Calculated properties

acidic Sn–O hydrolysis (cluster: SnF₃-OSn(OH)₃, model for: SnO₂, etchant: aq. H₃O⁺), 3 further explicit waters, etchant at 1 mol/L, hydrolysis by ωB97M-V/SMD//B3LYP-D4 (remark: this method missed its lab check; the metal has fewer neighbors than in many solids, so may react far more easily than its film; the metal may hold too few waters; ωB97M-V's barriers on metals are below measured ones; forms with a further bridge, which can be much lower, were left out) -> gas-phase electronic energy term in the Gibbs free energy barrier ΔG‡ at 25 °C 63.1 kJ mol⁻¹, continuum solvation correction ΔΔG_solv to the free-energy barrier at 25 °C 5.7 kJ mol⁻¹, ZPE contribution to ΔG‡ at 25 °C -3.5 kJ mol⁻¹, thermal enthalpy correction to ΔG‡ (excluding ZPE) at 25 °C -1.0 kJ mol⁻¹, −TΔS‡ at 25 °C 1.1 kJ mol⁻¹
reaction Ir(EtCp)(cod)* → Ir(cod)* + (EtCp)* on Ir(111) precovered with 3.7 CO per nm², 1.61 nm² cell, cod: 1,5-cyclooctadiene by rev-vdW-DF2 (remark: the barrier may be too high, as the path starts above the reactants' lowest state; DFT didn't follow the whole path) -> dTS(Ir-C), breaking bond 2.20 Å, ν_imag of the transition state (magnitude, slab frozen) 71 cm⁻¹, Q_ads^TS (Bader, net) 0.46 e, ZPE difference between transition state and initial state -0.08 eV
niobium-doped α-Ga₂O₃ (R-3c), 3.12% Ga-site substitution, 1.3×10²¹ cm⁻³, periodic array of neutral dopants, at the undoped r2SCAN lattice, no spin-orbit coupling by LAK on r²SCAN geometries (remark: not checked against measurements) -> average energy of the spin-majority Nb d-derived level within the conduction band, referenced to the valence-band maximum 4.98 eV, E_min(Nb d, majority spin, CB) − E_VBM 4.95 eV, top of the spin-majority Nb d-derived band in the CB, measured from the VBM 5.00 eV, majority-channel occupation of the conduction-band Nb d level 0.0 %, localization on Nb of the majority-spin Nb d level in the CB 79 %
In-Zn-O in the amorphous phase (In:Zn at. ratio 1:3), O atom (bonded to 2 In and 1 Zn; 3.91 Å from the defect) at interstitial H (charge -1; as a hydroxyl; nearest metals Zn at 2.5 Å, In at 2.5 Å, Zn at 2.6 Å, In at 2.7 Å and Zn at 2.7 Å) by HSE06 on r²SCAN geometries (remark: such values missed their lab check; a learned potential made the glass; it may ionize in a larger cell; metals trap two of the electrons, and in HSE06 such forms are almost never as stable as charge +1) -> nuclear quadrupole coupling constant C_Q of ¹⁷O 5.27 MHz
amorphous In-Ga-Zn oxide (In:Ga:Zn = 1:4:1), Ga atom (bonded to 5 O; 3.58 Å from the defect) at interstitial H (charge +1; as a hydroxyl; nearest metals Zn at 2.4 Å, Ga at 2.6 Å, In at 2.7 Å, Ga at 2.9 Å and Ga at 3.3 Å) by DFT-r2SCAN (remark: not checked against measurements; a learned potential made the glass; without the cell's charged background, about 0.2 eV higher per unit of positive charge; with the core hole its sign may differ) -> Ga 1s BE shift (initial state only) vs. mean Ga BE of the defect-free film -0.02 eV, defect-induced initial-state shift in the Ga 1s binding energy of the same atom -0.04 eV
Pt on Si's site with added H near the interface of SiO2 on Si0.75Ge0.25(001) strained to Si, 3.4 Å into the Si0.75Ge0.25 from interface 1 by DFT-r2SCAN (remark: one site in one model; not checked against measurements) -> passivation reaction energy Er (products minus reactants) using H₂ molecules as the reference, with the Fermi level halfway between the Si₀.₇₅Ge₀.₂₅ band edges -0.18 eV
3C-carborundum (F4̄3m, no. 216), silicon-site manganese (Mn_{Si}), net spin 4 μB at charge -1 and 5 μB at charge -2 by r²SCAN + one-dimensional multiphonon theory with HSE06 coupling (remark: one charge would lose its carrier to a band; from an extrapolated curve; other routes probably dominate; such values missed their lab check badly, and real capture can be far faster) -> hole capture cross-section σp at 300 K via direct multiphonon emission, defect charge q = -2 before capture 1.3e-24 cm²
β-Si₃N₄(0001) with 6.0 F and 6.0 NH per nm², surface Si atom (bonded to 3 N, and to C of the adsorbate; 1.2 Å below the adsorbate-free surface's top heavy atom) beside reacted HfCp2Me2 (split into C11H13FHf (with F from the slab, with no bond to the surface) and CH3 (on Si)), coverage 0.67 per nm² by HSE06 ΔSCF on r²SCAN+rVV10 geometries (remark: its lab check passed, but had no case like this; other products may be lower) -> binding energy Eb of the silicon 2p3/2 level with respect to the vacuum level of the surface without adsorbates (calibrated to one measured line) 106.52 eV, ΔEB(Si 2p3/2) relative to the substrate line -0.34 eV
hafnium(IV) silicate (HfSiO₄) (I4₁/amd, no. 141), hafnium-site cerium (Ce_{Hf}), with the pure elements as reservoirs by r²SCAN with HSE06 band edges (remark: not checked against measurements) -> defect formation enthalpy with the Fermi energy at midgap 1.18 eV, stable charge state q at midgap EF 0.00 e
β-Ga2O3 (C2/m), Ca on Ga's site next to a vacancy of Ga, on the Ga site with 4 O neighbours at a mean 1.84 Å and the Ga site with 6 O neighbours at a mean 2.00 Å, net spin 2 μB at charge 0 and 1 μB at charge -1 by HISS + one-dimensional multiphonon theory with HSE06 coupling (remark: the same atoms are lower as another defect; such values missed their lab check badly, and real capture can be far faster) -> σn (direct multiphonon, 300 K, q = 0) 6.7e-22 cm²
aqueous Si–N bond cleavage in Si(NHSiH₃)₃-NH₂ (Si3N4 cluster model) by H2O with the assistance of HF, 3 further explicit waters, etchant at 1 mol/L, associative path by ωB97M-V/SMD//B3LYP-D4 (remark: this method missed its lab check; another of the molecules may react from a side branch more easily; ωB97M-V's Si-N barriers are far below those from measured etch rates) -> gas-phase electronic energy term in the Gibbs free energy barrier ΔG‡ at 25 °C 31.3 kJ mol⁻¹, continuum solvation correction ΔΔG_solv to the free-energy barrier at 25 °C -2.1 kJ mol⁻¹, ZPE contribution to ΔG‡ at 25 °C 4.3 kJ mol⁻¹, thermal enthalpy correction to ΔG‡ (excluding ZPE) at 25 °C -5.1 kJ mol⁻¹, −TΔS‡ at 25 °C 13.2 kJ mol⁻¹
Al(N(CH3)2)2Cl adsorbed on Al/Ru-terminated RuAl(110) by detailed balance with unit sticking on r²SCAN+rVV10//rev-vdW-DF2 (remark: the same calculation in rev-vdW-DF2 missed its lab check on binding energies; the slab's lower magnetic state isn't used) -> log10 of the thermal desorption rate constant k_des in s⁻¹ at 200 °C -15.0, log10 of the thermal desorption rate constant k_des in s⁻¹ at 300 °C -9.0, log10 of the thermal desorption rate constant k_des in s⁻¹ at 400 °C -4.7
H₂O on Ru(0001) with 3.1 Me-amd nm⁻² preadsorbed, 1.59 nm² cell, Me-amd: N,N'-dimethylacetamidinate by r²SCAN+rVV10//rev-vdW-DF2 (remark: the same calculation in rev-vdW-DF2 missed its lab check on clean surfaces; the clean surface's cell may differ in width) -> ΔE_ads relative to the clean surface (positive = weaker adsorption) 0.18 eV
A-lanthanum sesquioxide, lanthanum-site nickel (Ni_{La}), net spin 2 μB at charge -1 and 1 μB at charge -2, in a metastable form at charge -1 by DD-r²SCAN (remark: it has rearranged away from the named sites; the host also self-traps holes; from an extrapolated curve; such barriers missed their lab check, and real ones can be far lower) -> classical hole-capture energy barrier from the crossing of the configuration-coordinate curves, initial charge -2 1.99 eV
IrAl (Pm3̄m, no. 221), iridium-site sodium (Na_{Ir}) by DFT-r2SCAN -> partial charge on sodium from Bader analysis 0.72 e, atomic magnetic moment of sodium 0 μ_B, defect relaxation volume 3.8 Å^3, shortest Na-Al interatomic distance 2.61 Å, shortest Na-Ir interatomic distance 3.00 Å
polar o-ZrO₂ co-doped with cation-site Sc (3.12%) and anion-site H (1.56%), stress-free, one quasi-random Zr31ScO63H cell, uniform polarization reversal with the polar and spacer layers swapping roles by r²SCAN+rVV10 -> average relative displacement of anions and cations on polarization reversal 0.572 Å, effective anion charge averaged over the switching path -1.95 e